DFT results

r2SCAN+DMFT at 600 K with a fixed double counting, paramagnetic predicts that MnCoP2 [Pmn21] (double counting: fixed, bands: r2scan, kelvin: 600) has a paramagnet's gap by DMFT of 0.0 eV, a mass enhancement by DMFT of 1.48, an electronic heat capacity coefficient γ by DMFT, per formula unit of 4.8 mJ/(mol K²), a lasting local moment by DMFT of 0.46 μB and an instantaneous local moment by DMFT of 1.89 μB.
r2SCAN+DMFT at 600 K with a fixed double counting, paramagnetic predicts that monoclinic Fe$_5$B$_{12}$N$_{12}$S$_5$ [C2/m] (double counting: fixed, bands: r2scan, kelvin: 600) has a paramagnet's gap by DMFT of 0.0 eV, a paramagnet's largest lasting local moment along one axis by DMFT of 0.55 μB and a largest instantaneous local moment along one axis by DMFT of 1.95 μB.